Simulation summary

At the rev-vdW-DF2 level, the band of the bend of OH bonded to two Hf (the lower in wavenumber of 2 such; 2 modes per cell) at the reacting site before the step O-H* + WF6 → O-WF5* + HF on hydroxylated monoclinic HfO2(-111), with 2.3 terminal OH and 2.3 bridging OH per nm² (1.3 nm² cell) (remark: not checked against measurements) shows an infrared intensity (per cell, field normal to the surface) of 49 km/mol.